Computed values

At the transition-state theory on ωB97M-V//r2SCAN+rVV10 level, the ligand transfer F* + PCl3 → Cl* + PFCl2, which hands Cl to a top Si atom (originally bonded to 3 O and 1 F) on α-cristobalite SiO2(101) with 4.9 F per nm² (1.63 nm² cell) (remark: r2SCAN+rVV10 missed its lab check on barriers) shows a base-10 logarithm of the forward rate per unoccupied site in s⁻¹, from the gas at 1 Torr, 150 °C of -21.8, a base-10 logarithm of the forward rate per unoccupied site in s⁻¹, from the gas at 1 Torr, 250 °C of -17.4, a base-10 logarithm of the forward rate per unoccupied site in s⁻¹, from the gas at 1 Torr, 350 °C of -14.4, a log10 of the rate constant (s⁻¹) from the adsorbed state at 150 °C of -14.5, a log10 of the rate constant (s⁻¹) from the adsorbed state at 250 °C of -9.4 and a log10 of the rate constant (s⁻¹) from the adsorbed state at 350 °C of -6.0.
At the PBEsol on HSE06 geometries level, a defect pair of a Sb substitutional and a Te substitutional in Si (charge 0, spin 1/2, about C3v symmetry, nucleus: Sb with 3 Si at 2.54 Å and 1 Te at 3.25 Å, part of the defect, 4.05 Å from the atom with the most spin) (remark: the cell is far too small for this state; rough, as it's sensitive to the k-mesh; the isotropic part lacks core polarization; in a test radical the isotropic part was over 25% off the all-electron value) shows an isotropic part of the ¹²¹Sb hyperfine tensor of 6.73 MHz and an anisotropic HFCC A_dip(¹²¹Sb) (with A∥ = A_iso + 2A_dip) of 1.27 MHz.
According to rev-vdW-DF2, the reaction Rh(EtCp)(chd)* + O* → Rh(cyclo[C(CHCH3)CHCHCHCH])(chd)* + OH* on Rh(211) precovered with 7.9 O per nm² (1.78 nm² cell, chd: 1,3-cyclohexadiene) (remark: this method missed its lab check on clean surfaces' barriers; the layer rearranges into a higher form than its reference, and a lower one may exist; an adsorbate's ring lies on the surface, and has nearly left its metal) has an activation energy relative to the separately adsorbed reactants of 1.07 eV.
At the HSE06 on r2SCAN geometries level, an In atom (with a share of the trapped electrons; neighbours O at 2.14, 2.17, 2.20, 2.27 and 2.49 Å; nearest metal Ga at 2.68 Å; 2.75 Å from the defect) at interstitial H (charge -1; as a hydroxyl; nearest metals Ga at 2.5 Å, In at 2.7 Å, In at 2.8 Å, In at 3.2 Å and Ga at 3.2 Å) in amorphous 1:4:1 indium-gallium-zinc oxide (remark: such values missed their lab check, which had only other elements; a learned potential made the glass; metals trap two of the electrons, and in HSE06 such forms are almost never as stable as charge +1) shows a QCC C_Q for In-115 of 141 MHz and an asymmetry parameter η of the electric field gradient tensor of 0.69.
At the DD-PBE0 on HSE06 geometries level, a Co atom occupying a Si lattice site in 3C-SiC (3C polytype, charge 0, spin 1/2, about Cs symmetry, nucleus: Co with 4 C at 1.93 to 1.94 Å, part of the defect and with the most spin) (remark: transition-metal guests' couplings missed their lab check; the orbital term is left out, and may be large) shows an isotropic hyperfine coupling constant of ⁵⁹Co of -66.8 MHz and an axial part (A∥ − A_iso)/2 of the ⁵⁹Co hyperfine coupling of 125 MHz.
According to DFT (r2SCAN), an isolated [2-1-10] nanowire with a diameter of 1.06 nm, made of trigonal intermetallic Cu2Al3 [P-3m1] (Al15Cu10 per period, 25 atoms in total) (remark: magnetic here, unlike the bulk, perhaps spuriously; not relaxed again in its lowest spin state; another spin state competes) has a max. site magnetic moment of 0.08 Bohr magnetons, a minimum atomic magnetic moment m_min (negative when opposite to the largest moment) of -0.08 Bohr magnetons and a signed sum of atomic magnetic moments in the 25-atom cell of 0.03 Bohr magnetons.
According to B3LYP-D4/C-PCM, the first transition state in the aqueous oxidation of the Si-C bond of SiF3-CH2SiH3 (a cluster model of SiC or SiCO) by H2O2 (3 further explicit waters, etchant at 1 mol/L, multistep oxidation; at this point: Si-O forms and H transfer) has a silicon–carbon separation along the bond to the leaving group of 1.852 angstrom, a magnitude of the unstable-mode frequency of 212 cm-1, a Si···O distance for the bond being formed of 1.878 angstrom and a bond angle between the attacking and departing groups of 93 °.
At the r2SCAN+rVV10 level, the reaction O(surface) + 2 HF(g) → 2 F(surface) + H2O(g) on restructured bare (001) surface of monoclinic ZrO2 following exchange of 8.4 oxygen atoms per nm² for 2 F apiece (1.07 nm² slab cell) (remark: not checked against measurements; a rebuilt layer, which a real surface needn't reach) shows a mean ΔE_rxn from zero up to this coverage of -2.13 eV and an incremental reaction energy, averaged from 5.6 per nm² up to this coverage of -1.51 eV.